{"compound": "InAuPdSn", "space_group": "P3m1", "method": "r2SCAN", "mean density of states in a window of roughly ±0.2 eV centred on EF [states/eV per atom]": 0.481, "average band velocity magnitude at EF [10⁵ m/s]": 8.303}
{"compound": "TaNbTc2", "system": "film, in (110) orientation,, ca. 9 Å thick, outermost tantalum exchanged for hafnium", "method": "rev-vdW-DF2", "remark": "doubtful", "mean density of states in a window of roughly ±0.2 eV centred on EF [states/eV per atom]": 0.894}
{"compound": "BaRu2P2(101) slab", "space_group": "I4/mmm", "system": "11.4 Å thick layer", "method": "r2SCAN", "mean density of states in a window of roughly ±0.2 eV centred on EF [states/eV per atom]": 0.491}
{"compound": "tetragonal lanthanum dicarbide", "method": "LDA", "mean density of states in a window of roughly ±0.2 eV centred on EF [states/eV per atom]": 0.292, "average band velocity magnitude at EF [10⁵ m/s]": 8.605}
{"compound": "TaNbC2(11-20) slab", "space_group": "P-6m2", "system": "7.8 Å thick layer", "method": "PBE", "mean density of states in a window of roughly ±0.2 eV centred on EF [states/eV per atom]": 0.665}
{"compound": "WGeSi", "space_group": "Cm", "method": "LDA", "mean density of states in a window of roughly ±0.2 eV centred on EF [states/eV per atom]": 0.158}
{"compound": "ZrTiSi4(010) slab", "space_group": "P21/m", "system": "3.6 Å thick layer", "method": "PBE", "mean density of states in a window of roughly ±0.2 eV centred on EF [states/eV per atom]": 0.516}
{"compound": "MnP-type NiSi", "space_group": "Pnma", "method": "vdW-DF-cx", "mean density of states in a window of roughly ±0.2 eV centred on EF [states/eV per atom]": 0.239}
{"compound": "TaNbAsP", "space_group": "Imm2", "method": "revPBE", "mean density of states in a window of roughly ±0.2 eV centred on EF [states/eV per atom]": 0.138}
{"compound": "TaGeSi(0001) slab", "space_group": "P3212", "system": "11.2 Å thick layer", "method": "PBE", "remark": "doubtful", "mean density of states in a window of roughly ±0.2 eV centred on EF [states/eV per atom]": 0.669}
{"compound": "Mg2MnB6(001) slab", "space_group": "C2/m", "system": "18.4 Å thick layer", "method": "PBEsol", "mean density of states in a window of roughly ±0.2 eV centred on EF [states/eV per atom]": 0.319, "near-EF spin polarization [%]": 3.83, "maximum atom-resolved spin moment [μB]": 2.384}
{"compound": "Ti2GeSi3", "space_group": "C2", "method": "PBEsol", "mean density of states in a window of roughly ±0.2 eV centred on EF [states/eV per atom]": 0.368}
{"compound": "FeNi4", "space_group": "C2/m", "system": "(100) surface, 10.8 Å film", "method": "PBE", "mean density of states in a window of roughly ±0.2 eV centred on EF [states/eV per atom]": 1.341, "near-EF spin polarization [%]": -75.61, "maximum atom-resolved spin moment [μB]": 2.817}
{"compound": "NiFe(001) slab", "space_group": "Cccm", "system": "3.7 Å thick layer", "method": "RPBE", "mean density of states in a window of roughly ±0.2 eV centred on EF [states/eV per atom]": 1.229, "near-EF spin polarization [%]": -71.92, "maximum atom-resolved spin moment [μB]": 3.078}
{"compound": "palladium diarsenide (PdAs2)", "space_group": "Pa-3", "system": "(001) slab, 9.1 Å thick layer", "method": "PBE", "mean density of states in a window of roughly ±0.2 eV centred on EF [states/eV per atom]": 0.464}
{"compound": "Pt2Mo-type VNi2(001) slab", "system": "11.3 Å thick layer", "method": "PBE", "mean density of states in a window of roughly ±0.2 eV centred on EF [states/eV per atom]": 1.258}
{"compound": "MgCu3", "space_group": "R-3m", "system": "(11-20) surface, 4.1 Å film", "method": "PBEsol", "mean density of states in a window of roughly ±0.2 eV centred on EF [states/eV per atom]": 0.363}
{"compound": "hcp Co", "space_group": "P63/mmc", "system": "(0001) surface, 18.1 Å film", "method": "r2SCAN", "mean density of states in a window of roughly ±0.2 eV centred on EF [states/eV per atom]": 0.690, "near-EF spin polarization [%]": -63.09, "maximum atom-resolved spin moment [μB]": 1.975}
{"compound": "CoNiB", "space_group": "Ima2", "system": "(010) surface, 7.5 Å film", "method": "PBE", "mean density of states in a window of roughly ±0.2 eV centred on EF [states/eV per atom]": 0.977, "near-EF spin polarization [%]": -31.48, "maximum atom-resolved spin moment [μB]": 1.398}
{"compound": "MnP-type nickel germanide(100) slab", "system": "7.9 Å thick layer", "method": "LDA", "mean density of states in a window of roughly ±0.2 eV centred on EF [states/eV per atom]": 0.549}
{"compound": "MoRu(11-20) slab", "space_group": "P-6m2", "system": "8.2 Å thick layer", "method": "PBEsol", "mean density of states in a window of roughly ±0.2 eV centred on EF [states/eV per atom]": 0.954}
{"compound": "TiMoN2(10-10) slab", "space_group": "P-3m1", "system": "7.4 Å thick layer", "method": "PBE", "mean density of states in a window of roughly ±0.2 eV centred on EF [states/eV per atom]": 0.595}
{"compound": "ε-dititanium nitride(001) slab", "space_group": "P42/mnm", "system": "6.1 Å thick layer", "method": "PBEsol", "mean density of states in a window of roughly ±0.2 eV centred on EF [states/eV per atom]": 0.995}
{"compound": "TiNbCN(110) slab", "space_group": "P4/mmm", "system": "4.4 Å thick layer", "method": "WC", "mean density of states in a window of roughly ±0.2 eV centred on EF [states/eV per atom]": 0.361}
{"compound": "AuInSe2", "space_group": "R3m", "system": "2D slab, 3-layer", "method": "LDA", "mean density of states in a window of roughly ±0.2 eV centred on EF [states/eV per atom]": 0.185}
{"compound": "Cu3Sn(100) slab", "space_group": "Pmmn", "system": "8.7 Å thick layer", "method": "PBEsol", "mean density of states in a window of roughly ±0.2 eV centred on EF [states/eV per atom]": 0.335}
{"compound": "scandium monosulfide (ScS)", "system": "film, in (110) orientation,, ca. 9 Å thick, outermost scandium exchanged for lead", "method": "r2SCAN", "mean density of states in a window of roughly ±0.2 eV centred on EF [states/eV per atom]": 0.372}
{"compound": "TiPdSi2", "space_group": "Pmc21", "method": "r2SCAN", "mean density of states in a window of roughly ±0.2 eV centred on EF [states/eV per atom]": 0.382}
{"compound": "Hf2Pd(110) slab", "space_group": "I4/mmm", "system": "9.2 Å thick layer", "method": "PBE", "mean density of states in a window of roughly ±0.2 eV centred on EF [states/eV per atom]": 0.811}
{"compound": "Th2SiGe(010) slab", "space_group": "Pmc21", "system": "17.6 Å thick layer", "method": "PBEsol", "mean density of states in a window of roughly ±0.2 eV centred on EF [states/eV per atom]": 0.795}
{"compound": "ruthenium aluminide (RuAl)", "space_group": "P213", "method": "PBEsol", "mean density of states in a window of roughly ±0.2 eV centred on EF [states/eV per atom]": 0.735}
{"compound": "AuCu2Sn(100) slab", "space_group": "Ama2", "system": "6.7 Å thick layer", "method": "PW91", "mean density of states in a window of roughly ±0.2 eV centred on EF [states/eV per atom]": 0.455}